HSE12s gives monoclinic HfV₅ (P2/m, no. 10) (in the TiV₅ lattice) (remark: doubtful: it relaxed to a cell whose proportions differ from the given one's by over 8%) a calculated VBM–CBM gap of 0.00 eV.